| compound | symmetry | system | theory | maximum site-projected spin moment [μB] |
|---|---|---|---|---|
| VCrP2Se8 | C2 | 2D sheet, 1-layer slab | r²SCAN+rVV10 | 2.884 |
| MnSe | C2/m | neutral point defect Se_Mn, +2% biaxial strain in the (11-20) plane, 36-atom supercell | PBEsol | 4.090 |